First-principles data

GaSe [C2/m], sheet, 3 layers
functional: rev-vdW-DF2
electron affinity: 4.26 eV
experimental value: GaSe (phase not stated): electron affinity 3.35 eV

AlBN2 [P3m1], (11-20) surface, 8.6 Å film
functional: PBE0@PBE
electron affinity: 1.77 eV

rhombohedral indium oxide, (0001) slab, film thickness 7.4 Å
functional: PBE
electron affinity: 5.08 eV
experimental value: In2O3 (Ia-3): electron affinity 4.5 eV

AgCaAs [No. 194], (11-20) slab, film thickness 4.4 Å
functional: PBE+D3(BJ)
electron affinity: 3.06 eV

2H-tungsten ditelluride [No. 194], sheet, 2L
functional: revPBE
electron affinity: 3.42 eV

Sr2GaSbO6 [I4/m], (100) surface, 5.5 Å film
functional: r2SCAN+D3(BJ)
electron affinity: 2.93 eV

wurtzite mercury selenide [No. 186], (11-20) slab, film thickness 6.6 Å
functional: r²SCAN
electron affinity: 4.44 eV

Bi3SbTe6 [No. 6], sheet, layer count 1
functional: LDA
electron affinity: 4.63 eV